DFT results

InGaAl₂N₄ (Cm) / revTPSS / calculated largest energy gap near the Fermi level: 1.670 eV / calculated gap between the highest occupied and lowest unoccupied levels: 1.670 eV
Pb2Si4C5Ge (Cm) / RPBE (remark: doubtful: the cells may differ in a second way, such as a distortion that only some of them made, so their differences needn't come from the stated change) / density of states within about 0.4 eV of the Fermi energy: 0.202 states/eV per atom
SiC (silicon carbide) (P6₃/mmc), (101̄0) surface plane, film 12.5 angstroms in thickness / PBE+D3(BJ) / density of states within about 0.2 eV of the Fermi energy: 0.377 states/eV per atom
Cd₃S₂Te (P3m1), arsenic incorporated on the tellurium sublattice (As(Te)), ε_biaxial = -3%, strain plane (0001) in the ordered-cell basis, doping level 1/4 / DFT-LDA / a-axis lattice constant: 4.100 angstrom / unit cell dimension c: 10.62 angstrom / average distance from the impurity site to the 4 nearest atoms: 2.542 angstrom / relative change in volume per atom: -0.738 %
A-type lutetium oxide(0001) slab, film 11.5 angstroms in thickness / PBE+D3(BJ) / calculated band-gap energy: 3.69 eV [experimental value: bulk Lu2O3 (Ia-3): band gap = 5.5 eV]
GaAlO3 (Cm), neutral Al-on-Ga antisite (4-fold site), 30-atom cell, from the pure elements / GGA-PBE / E_f: -2.93 eV
HfTaC₂ (R3̄m), neutral hafnium on the tantalum site (Hf(Ta)), relative to the pure elements, supercell of 28 atoms / DFT-LDA / E_f: -0.67 eV
CoAuCuIn(110) slab (F4̄3m), film 6.4 angstroms in thickness / DFT-LDA / E_vac − EF: 4.98 eV
wurtzite magnesium telluride (P6₃mc), ε_biaxial = -0.5%, strain plane (0001) / HSE / calculated largest energy gap near the Fermi level: 3.198 eV / calculated gap between the highest occupied and lowest unoccupied levels: 3.198 eV [experimental value: unstrained MgTe (β, wurtzite, P63mc): band gap = 3.49 eV (direct)]
Sc₃In₂N₅ (R3̄m), neutral nitrogen vacancy defect (Vac(N)) (site 3 of 3), relative to the pure elements, supercell of 30 atoms / PET-OMat-S (machine-learned potential) / E_f: 3.95 eV
CdPbO₂(010) slab (P2₁/m), film 6.0 angstroms in thickness / GGA-PBE / electron affinity (EA): 2.94 eV
W₆C₅(010) slab (C2/m), film 4.6 angstroms in thickness / GGA-PBEsol / density of states within about 0.2 eV of the Fermi energy: 0.677 states/eV per atom